compound & system & method & remark & result \\
\hline
Si3Ge in the P-4m2 structure with 2.08% substitution of Si by O (7.5×10²⁰ cm⁻³) & ordered alloy, periodic array of neutral dopants, site beside 2 Si and 2 Ge, at the undoped r2SCAN lattice, a competing form, site symmetry m & DFT-r2SCAN & not checked against measurements & relative energy with respect to the preferred configuration with site symmetry mm2 0.83 eV; mean O nearest-neighbour bond length 2.287 Å; shortest bond length around O 1.739 Å; longest first-neighbour distance around the oxygen atom 3.066 Å; distance of O from the ideal lattice position 0.77 Å \\
Si3Ge (P-4m2) with Ga on 0.521% of the Si sites (1.9×10²⁰ cm⁻³) & ordered alloy, periodic array of neutral dopants, site beside 2 Si and 2 Ge, at the undoped r2SCAN lattice, a competing form, moved to the site beside 4 Si, site symmetry -42m & DFT-r2SCAN & not checked against measurements & relative energy with respect to the preferred configuration with site symmetry mm2 0.12 eV; mean Ga nearest-neighbour bond length 2.384 Å; distance of Ga from the ideal lattice position 0.00 Å \\